Computed values

At the binary-encounter-Bethe (BEB) theory on Hartree-Fock orbitals with an ωB97M-V threshold level, gaseous VCl2 (name: vanadium dichloride) (remark: not checked against measurements; Hartree-Fock's electronic state may differ from DFT's) shows a total electron-impact ionization cross section at 70 eV of 9.54 Å², a total electron-impact ionization cross section at 100 eV of 9.25 Å², a total electron-impact ionization cross section at 200 eV of 7.37 Å², a total electron-impact ionization cross section at 500 eV of 4.36 Å² and a total electron-impact ionization cross section at 1000 eV of 2.66 Å².
According to binary-encounter-Bethe (BEB) theory on Hartree-Fock orbitals with an ωB97M-V threshold, gaseous IrO(OH)2 (name: dihydroxooxoiridium) (remark: not checked against measurements; Hartree-Fock's electronic state may differ from DFT's) has a total electron-impact ionization cross section at 70 eV of 9.11 Å², a total electron-impact ionization cross section at 100 eV of 9.37 Å², a total electron-impact ionization cross section at 200 eV of 8.10 Å², a total electron-impact ionization cross section at 500 eV of 5.11 Å² and a total electron-impact ionization cross section at 1000 eV of 3.19 Å².
At the binary-encounter-Bethe (BEB) theory on Hartree-Fock orbitals with an ωB97M-V threshold level, gaseous TeH(SiMe3) (name: hydrido(trimethylsilyl)tellurium) (remark: not checked against measurements) shows a total electron-impact ionization cross section at 70 eV of 17.6 Å², a total electron-impact ionization cross section at 100 eV of 16.5 Å², a total electron-impact ionization cross section at 200 eV of 12.4 Å², a total electron-impact ionization cross section at 500 eV of 7.00 Å² and a total electron-impact ionization cross section at 1000 eV of 4.17 Å².
At the binary-encounter-Bethe (BEB) theory on Hartree-Fock orbitals with an ωB97M-V threshold level, gaseous WOF2 (name: difluorooxotungsten) (remark: not checked against measurements; Hartree-Fock's electronic state may differ from DFT's) shows a total electron-impact ionization cross section at 70 eV of 6.84 Å², a total electron-impact ionization cross section at 100 eV of 7.14 Å², a total electron-impact ionization cross section at 200 eV of 6.34 Å², a total electron-impact ionization cross section at 500 eV of 4.09 Å² and a total electron-impact ionization cross section at 1000 eV of 2.59 Å².
At the binary-encounter-Bethe (BEB) theory on Hartree-Fock orbitals with an ωB97M-V threshold level, gaseous GeHCl2 (name: dichlorogermyl radical) (remark: not checked against measurements) shows a total electron-impact ionization cross section at 70 eV of 9.76 Å², a total electron-impact ionization cross section at 100 eV of 9.25 Å², a total electron-impact ionization cross section at 200 eV of 7.02 Å², a total electron-impact ionization cross section at 500 eV of 3.97 Å² and a total electron-impact ionization cross section at 1000 eV of 2.36 Å².
According to binary-encounter-Bethe (BEB) theory on Hartree-Fock orbitals with an ωB97M-V threshold, gaseous Ir(thd)(CO)2 (name: dicarbonyl(2,2,6,6-tetramethyl-3,5-heptanedionato)iridium) (remark: not checked against measurements; Hartree-Fock's electronic state may differ from DFT's) has a total electron-impact ionization cross section at 70 eV of 38.2 Å², a total electron-impact ionization cross section at 100 eV of 38.1 Å², a total electron-impact ionization cross section at 200 eV of 31.3 Å², a total electron-impact ionization cross section at 500 eV of 18.9 Å² and a total electron-impact ionization cross section at 1000 eV of 11.6 Å².
At the binary-encounter-Bethe (BEB) theory on Hartree-Fock orbitals with an ωB97M-V threshold level, gaseous SiMe3(tBu) (name: (tert-butyl)trimethylsilane) (remark: not checked against measurements) shows a total electron-impact ionization cross section at 70 eV of 22.6 Å², a total electron-impact ionization cross section at 100 eV of 21.9 Å², a total electron-impact ionization cross section at 200 eV of 17.1 Å², a total electron-impact ionization cross section at 500 eV of 9.91 Å² and a total electron-impact ionization cross section at 1000 eV of 5.98 Å².
At the binary-encounter-Bethe (BEB) theory on Hartree-Fock orbitals with an ωB97M-V threshold level, gaseous ZrCpBr3 (name: tribromo(cyclopentadienyl)zirconium) (remark: not checked against measurements; Hartree-Fock's electronic state may differ from DFT's) shows a total electron-impact ionization cross section at 70 eV of 25.3 Å², a total electron-impact ionization cross section at 100 eV of 24.2 Å², a total electron-impact ionization cross section at 200 eV of 18.7 Å², a total electron-impact ionization cross section at 500 eV of 10.7 Å² and a total electron-impact ionization cross section at 1000 eV of 6.45 Å².